First-principles data

EuNi2Pt2H5 [#139]
functional: the learned potential PET-OMATPES, at its own relaxed structure and not DFT's
volume V after geometry optimisation with a machine-learned force field: 10.20 A^3/atom
formation energy from a machine learning potential at its own optimized geometries: -0.260 eV atom⁻¹
energy relative to competing phases from a machine-learning potential at its own optimized geometries: 94 meV per atom